Simulation summary

* KSc2ThTe2 in P4/mmm: r²SCAN net magnetic moment 0.00 μB/atom
* ScIn2O2 in P-3m1: r²SCAN formation energy -2.18 eV/atom
* PdRuSbTe3(001) slab in #4: r²SCAN+rVV10 surface energy 0.63 J/m2
* CaLaAg3 in #63: r²SCAN density 6.50 g/cm³, energy above competing phases 20 meV/atom, cohesive energy 3.21 eV/atom, states at Fermi level 0.66 per eV per atom
* GdIn6GaSe20 in #3: r²SCAN+rVV10 largest atomic moment 6.98 μB, magnetisation 0.00 T, lead of parallel spins over the best other order -1 meV per magnetic atom
* LiAlC in R-3m: r²SCAN+rVV10 formation energy -0.23 eV/atom
* Ca10Ac5P4NI20 in #1, site: Ac5: PBEsol, at the ground state's structure estimated depth of Ce³⁺'s 5d level below the conduction band 0.27 eV
* Ag7MgAl7RuF32 in #1: r²SCAN theoretical band gap 1.14 eV
* NaSb(PO4)2 in #12: r²SCAN bulk modulus 41 GPa
* KCuCO3 in #12: r²SCAN depth of the self-trapped hole's level 0.55 eV, hole self-trapping energy 0.13 eV
* Zr25Pd27Sn26 in #146: r²SCAN (remark: the magnetic order is undecided) largest atomic moment 0.21 μB, magnetisation 0.00 T, size of the spin polarisation at Fermi level 0.00 %, lead of parallel spins over the best other order -7.4 meV per magnetic atom
* ZnGeTe2 in #156: r²SCAN+rVV10 bulk modulus 45 GPa
* Sr3Ag9S8 in #164: r²SCAN density 5.69 g/cm³, energy above competing phases 48 meV/atom, cohesive energy 3.52 eV/atom, states at Fermi level 0.53 per eV per atom
* Fe6SnGe in #187: r²SCAN net magnetic moment 1.97 μB/atom
* Na4In3GaGe4Se16 in #81: r²SCAN+rVV10 bulk modulus 23 GPa
* Nd2SeS2 in #62: HSE06 (remark: 4f levels left out) theoretical band gap 1.16 eV